Calculations on Sc3NiAu2 in P4/mmm with r²SCAN yield a density of 8.964 g/cm³, a mean distance to the nearest neighbour of 2.845 Å, a lattice constant a of 3.312 Å, a lattice constant c of 9.922 Å and a mean distance from the Au site to its 14 nearest neighbours of 3.089 Å.
Calculations on V2Cr3 in I4/mmm ((110) in-plane biaxial strain of +0.5%) with LDA yield a volume of 11.5 Å³ per atom.
Calculations on SrCuBiTe3 in P2_1/m (with the lattice vectors of BaCuBiTe3) with SCAN0 yield a computed band gap of 1.92 eV.
With GGA-PBEsol, we obtain for Ge4AsP3 in I4mm a density of states within about 0.4 eV of the Fermi level of 0.238 states/eV per atom, a shear modulus (Hill average) of 58.15 GPa, a Young's modulus (Hill average) of 141.8 GPa, an elastic constant C11 of 243.1 GPa, an elastic constant C12 of 27.17 GPa and an elastic constant C13 of 22.59 GPa.
With SevenNet-0 (machine-learned potential), we obtain for NiIn2 in P4/mmm a lowest optical phonon at the zone centre (negative if imaginary) of 51.68 cm⁻¹.
Calculations on SrSbBiO6 in P312 with optPBE-vdW yield a computed band gap of 1.46 eV.
Calculations on Cu2InBSe4 in I-4 with PET-OMAD-S (machine-learned potential) (remark: without LO-TO splitting) yield a highest zone-center phonon frequency of 519 cm⁻¹.
Calculations on Nb3Ge5As in C2 with MS1 yield a volume of 15.9 Å³ per atom.
With r²SCAN, we obtain for Na3TiF7 in R3m a static dielectric constant of 9.3.
With r²SCAN, we obtain for ordered Rb0.5K1.5In2PbSn in I4mm a formation energy of -0.31 eV per atom.
Calculations on ordered CdSe0.25Te0.75 in Amm2 with r²SCAN (remark: without LO-TO splitting) yield a highest zone-center phonon frequency of 163 cm⁻¹.
Calculations on CSi9 in I-4 with MS1 (remark: doubtful) yield a mean electron effective mass of 0.28 electron masses.